## 3R-MoSeS (R3m), electrons
r2SCAN + spin-orbit coupling results
remark: The undoped crystal's own electrons and holes change the coefficient by 10 μV/K or more up to 10¹⁸ per cm³ at 900 K, and the second set's often at heavier doping and lower temperature too. Those values hang on the gap, and on giving electrons and holes the same relaxation time. r2SCAN usually makes a gap too narrow. HSE06 gives these bands a gap of 1.33 eV
Seebeck coefficient at 900 K (doping 1e+18 per cm³): -459 μV/K
Seebeck coefficient at 900 K (doping 1e+19 per cm³): -578 μV/K
Seebeck coefficient at 900 K (doping 1e+20 per cm³): -387 μV/K
Seebeck coefficient at 900 K (doping 1e+21 per cm³): -197 μV/K

## BiSF (Pnma), holes
HSE06 + spin-orbit coupling results
Seebeck coefficient at 900 K (doping 1e+18 per cm³): 811 μV/K
Seebeck coefficient at 900 K (doping 1e+19 per cm³): 613 μV/K
Seebeck coefficient at 900 K (doping 1e+20 per cm³): 415 μV/K
Seebeck coefficient at 900 K (doping 1e+21 per cm³): 218 μV/K

## monoclinic K4Na2TeO6 (No. 14), conduction-band electrons
r2SCAN + spin-orbit coupling results
Seebeck coefficient at 900 K (doping 1e+18 per cm³): -538 μV/K
Seebeck coefficient at 900 K (doping 1e+19 per cm³): -341 μV/K
Seebeck coefficient at 900 K (doping 1e+20 per cm³): -159 μV/K

## Ca3Sn2O7 (Cmc21), electrons
HSE06 + spin-orbit coupling results
Seebeck coefficient at 900 K (doping 1e+18 per cm³): -530 μV/K
Seebeck coefficient at 900 K (doping 1e+19 per cm³): -333 μV/K
Seebeck coefficient at 900 K (doping 1e+20 per cm³): -152 μV/K